Calculated properties

1. otherwise clean Si(001)-(2×1) with one subsurface Ge atom directly below the reaction site, reaction H* + H* → H2(g) (recombinative desorption) at the two atoms of one dimer (Si-H and Si-H), lateral cell area of 2.36 nm²: transition-state theory on RPBE//r2SCAN+rVV10 (remark: r2SCAN+rVV10 missed its lab check on barriers) decadic logarithm of the kinetic constant for passing over the barrier, k in s⁻¹, at 400 °C -3.4, decadic logarithm of the kinetic constant for passing over the barrier, k in s⁻¹, at 600 °C 0.5, decadic logarithm of the kinetic constant for passing over the barrier, k in s⁻¹, at 800 °C 2.9, decadic logarithm of the kinetic constant for passing over the barrier, k in s⁻¹, at 1000 °C 4.6
2. otherwise H-terminated Si(001)-(2×1), reaction Ge2H6(g) → Ge2H5* + H* (dissociative adsorption) at the two atoms of one dimer (bare Si and bare Si), lateral cell area of 2.36 nm²: transition-state theory on r2SCAN+rVV10 (remark: this method missed its lab check on barriers) log10 k (s⁻¹) for barrier crossing from the adsorbed state, 800 °C 11.3, log10 k (s⁻¹) for barrier crossing from the adsorbed state, 1000 °C 11.5
3. amorphous SiO2 surface with 4.1 OH nm⁻², etch step (*O)2SiF2 + HF(g) + HF(g) → (*O)SiF3 + *OH + HF(g) (HF breaking the Si-O back bond, with a second HF as the proton's relay; once the site has reacted with 1 HF), one Si at the site coordinated before the step to F at 1.57 and 1.57 Å and O at 1.61 and 1.61 Å, 1.45 nm² simulation cell: transition-state theory on rev-vdW-DF2//r2SCAN+rVV10 (remark: r2SCAN+rVV10 missed its lab check on barriers; one patch of a glass that a learned potential made; one site of one small amorphous model; the surface is metastable, as it has a lower form) log10 k (k in s⁻¹) at 25 °C, starting from the adsorbed state -9.0, log10 k (k in s⁻¹) at 250 °C, starting from the adsorbed state -0.2, log10 k (k in s⁻¹) at 600 °C, starting from the adsorbed state 4.5
4. otherwise H-terminated 4H-SiC(0001), reaction SiH3* → SiH2* + H* (decomposition of an adsorbed fragment; the group's H moves to a surface Si atom that is two bonds from its site) at two neighbouring top atoms (Si-SiH3 and bare Si), lateral cell area of 0.98 nm²: transition-state theory on HSE06-D3(BJ)//r2SCAN+rVV10 with a ωB97M-V cluster correction (remark: r2SCAN+rVV10 missed its lab check on barriers) decadic logarithm of the kinetic constant for passing over the barrier, k in s⁻¹, at 1100 °C 11.2, decadic logarithm of the kinetic constant for passing over the barrier, k in s⁻¹, at 1350 °C 11.4, decadic logarithm of the kinetic constant for passing over the barrier, k in s⁻¹, at 1600 °C 11.6
5. hydroxylated alpha-Al2O3 (0001) surface with 15.3 bridging OH groups per square nanometre, reaction O-H* + Al(OiPr)3 → O-Al(OiPr)2* + iPrOH (first ligand exchange), lateral cell area of 1.37 nm²: transition-state theory on rev-vdW-DF2//r2SCAN+rVV10 (remark: r2SCAN+rVV10 missed its lab check on barriers; the products lie above the transition state) log10 k (s⁻¹) for barrier crossing from the adsorbed state, 100 °C 10.4, log10 k (s⁻¹) for barrier crossing from the adsorbed state, 200 °C 10.9, log10 k (s⁻¹) for barrier crossing from the adsorbed state, 300 °C 11.2, log10 k (s⁻¹) for barrier crossing from the adsorbed state, 400 °C 11.5
6. (0001) surface of β-Si3N4 covered by 6.0 NH2 and 6.0 NH per nm², reaction N-Hf(NEtMe)3* + NH3 + NH3 → N-Hf(NH2)(NEtMe)2* + HNEtMe + NH3 (co-reactant's ligand exchange; following N-H* + Hf(NEtMe)4 → N-Hf(NEtMe)3* + HNEtMe; the grafted Hf is bonded to one NH and one NH2 of the surface), lateral cell area of 1.50 nm²: transition-state theory on ωB97M-V//r2SCAN+rVV10 (remark: r2SCAN+rVV10 missed its lab check on barriers; the products lie above the transition state) log10 k (s⁻¹) for barrier crossing from the adsorbed state, 100 °C -1.0, log10 k (s⁻¹) for barrier crossing from the adsorbed state, 200 °C 1.6, log10 k (s⁻¹) for barrier crossing from the adsorbed state, 300 °C 3.4, log10 k (s⁻¹) for barrier crossing from the adsorbed state, 400 °C 4.6